At the r2SCAN level, platinum copper germanide (Pt<sub>4</sub>Cu<sub>3</sub>Ge) (space group I4/mmm) shows an electrons per atom (filled shells, Ge 4p) of 2.8 and a band centre from the Fermi level (filled shells, Ge 4p) of -5.43 eV.
At the r2SCAN level, ThIr2Zn2 (space group P4/mmm) shows a nearest neighbours (Ir–Zn) of 2.56 Å and a nearest neighbours (Th–Ir) of 3.10 Å.
According to HSE06, uranium tungsten oxide (UW<sub>3</sub>O<sub>11</sub>) (space group Pmma) has a computed band gap of 0.00 eV.
According to r2SCAN, AlIr<sub>2</sub>Mg<sub>2</sub>NiZr<sub>3</sub> (space group Amm2) has an electrons per atom (filled shells, Zr 4d) of 3.2, a band centre from the Fermi level (filled shells, Zr 4d) of -2.44 eV, an electrons per atom (filled shells, Ni 3d) of 9.0, a band centre from the Fermi level (filled shells, Ni 3d) of -2.01 eV, an electrons per atom (filled shells, Ir 5d) of 8.1 and a band centre from the Fermi level (filled shells, Ir 5d) of -3.10 eV.
According to r2SCAN shifted to the HSE06 gap, copper mercury gallium sulfide (CuHg<sub>2</sub>GaS<sub>4</sub>) (space group I-4) has a refractive index at long wavelengths of 2.87, an electronic permittivity of 8.22, a refractive index at 589 nm of 2.90, a birefringence at long wavelengths of 0.084, a birefringence at 589 nm of 0.060 and an onset of direct absorption at 1 per μm of 0.99 eV.
According to r2SCAN+rVV10 shifted to the HSE06 gap, strontium lead sulfide (SrPb<sub>5</sub>S<sub>6</sub>) (space group C2/m) has a refractive index at long wavelengths of 3.27, an electronic permittivity of 10.7, a refractive index at 589 nm of 4.04, a birefringence at long wavelengths of 0.025, a birefringence at 589 nm of 0.102 and an onset of direct absorption at 1 per μm of 1.70 eV.
According to r2SCAN, intermetallic Ta<sub>6</sub>FeAl (space group Pm-3) has a plasma frequency of 3.12 eV, a rms Fermi velocity of 2.90 ×10⁵ m/s and a resistivity times mean free path of 15.7 ×10⁻¹⁶ Ω m².
At the r2SCAN level, intermetallic ScVRu<sub>2</sub> (space group P4/mmm) shows a unscreened plasma energy of free electrons of 4.83 eV, a least unscreened plasma energy over polarisations of 4.61 eV, a lowest plasmon of 11.06 eV, a sunlight absorbed by an opaque piece of 38 %, a daylight through a 10 nm film of 9 % and a width of hyperbolic range of 0.00 eV.